Calculated properties

## Ag12Ba2Sb7 (space group P-3)
DFT (r2SCAN) results
barium 5p occupation number per atom: 6.0
EF-referenced center of mass of the occupied Ba 5p partial DOS: -13.89 eV
silver 4d occupation number per atom: 9.8
EF-referenced center of mass of the occupied Ag 4d partial DOS: -4.85 eV
antimony 5s occupation number per atom: 1.8
EF-referenced center of mass of the occupied Sb 5s partial DOS: -9.40 eV

## CrMnNiGa (space group F-43m)
DFT (r2SCAN) results
chromium 3d occupation number per atom: 5.2
EF-referenced center of mass of the occupied Cr 3d partial DOS: -2.52 eV
manganese 3d occupation number per atom: 5.6
EF-referenced center of mass of the occupied Mn 3d partial DOS: -3.25 eV
nickel 3d occupation number per atom: 8.8
EF-referenced center of mass of the occupied Ni 3d partial DOS: -2.61 eV

## AlBa2Ga3In4 (space group P-4m2)
DFT (r2SCAN) results
barium 5p occupation number per atom: 5.9
EF-referenced center of mass of the occupied Ba 5p partial DOS: -14.08 eV
indium 5s occupation number per atom: 1.1
EF-referenced center of mass of the occupied In 5s partial DOS: -5.89 eV
indium 5p occupation number per atom: 2.2
EF-referenced center of mass of the occupied In 5p partial DOS: -3.19 eV

## AgBiF6Ni (space group P-31c)
r2SCAN+U results
silver 4d occupation number per atom: 10
Ag 4d-band center vs. VBM (occupied states): -0.61 eV
bismuth 6s occupation number per atom: 1.9
Bi 6s-band center vs. VBM (occupied states): -8.49 eV
bismuth 6p occupation number per atom: 0.9
Bi 6p-band center vs. VBM (occupied states): -5.21 eV

## O6Pb2SbTm (space group C2/m)
DFT (r2SCAN) results
antimony 5s occupation number per atom: 0.7
Sb 5s-band center vs. VBM (occupied states): -7.94 eV
antimony 5p occupation number per atom: 1.1
Sb 5p-band center vs. VBM (occupied states): -4.68 eV
oxygen 2p occupation number per atom: 5.0
O 2p-band center vs. VBM (occupied states): -2.32 eV

## CPtTi2V (space group P4/mmm)
DFT (r2SCAN) results
carbon 2p occupation number per atom: 3.4
EF-referenced center of mass of the occupied C 2p partial DOS: -3.75 eV

## Co7O12Sb2 (space group C2)
r2SCAN+U results
cobalt 3d occupation number per atom: 7.2
Co 3d-band center vs. VBM (occupied states): -3.15 eV
antimony 5s occupation number per atom: 0.7
Sb 5s-band center vs. VBM (occupied states): -9.64 eV
antimony 5p occupation number per atom: 1.1
Sb 5p-band center vs. VBM (occupied states): -6.55 eV

## B12CdH12 (space group Cc)
r2SCAN+rVV10 results
cadmium 4d occupation number per atom: 10
Cd 4d-band center vs. VBM (occupied states): -7.58 eV
boron 2p occupation number per atom: 2.4
B 2p-band center vs. VBM (occupied states): -2.78 eV
hydrogen 1s occupation number per atom: 1.0
H 1s-band center vs. VBM (occupied states): -2.88 eV

## AgF6LiZr (space group P-31c)
DFT (r2SCAN) results
silver 4d occupation number per atom: 10
Ag 4d-band center vs. VBM (occupied states): -0.53 eV
zirconium 4d occupation number per atom: 1.5
Zr 4d-band center vs. VBM (occupied states): -5.20 eV
fluorine 2p occupation number per atom: 5.6
F 2p-band center vs. VBM (occupied states): -4.12 eV

## O12PuRb4U3 (space group C2/m)
r2SCAN+U results
plutonium 6d occupation number per atom: 1.4
Pu 6d-band center vs. VBM (occupied states): -3.52 eV
plutonium 5f occupation number per atom: 4.8
Pu 5f-band center vs. VBM (occupied states): -1.65 eV
oxygen 2p occupation number per atom: 4.7
O 2p-band center vs. VBM (occupied states): -2.71 eV

## Ga2InLaPt (space group P4/nmm)
DFT (r2SCAN) results
indium 5s occupation number per atom: 1.0
EF-referenced center of mass of the occupied In 5s partial DOS: -5.86 eV
indium 5p occupation number per atom: 1.9
EF-referenced center of mass of the occupied In 5p partial DOS: -3.73 eV
gallium 4s occupation number per atom: 1.1
EF-referenced center of mass of the occupied Ga 4s partial DOS: -6.57 eV

## Au5Sc4Zr (space group Pmmm)
DFT (r2SCAN) results
scandium 3d occupation number per atom: 1.9
EF-referenced center of mass of the occupied Sc 3d partial DOS: -2.47 eV
zirconium 4d occupation number per atom: 3.1
EF-referenced center of mass of the occupied Zr 4d partial DOS: -2.17 eV
gold 5d occupation number per atom: 9.6
EF-referenced center of mass of the occupied Au 5d partial DOS: -5.22 eV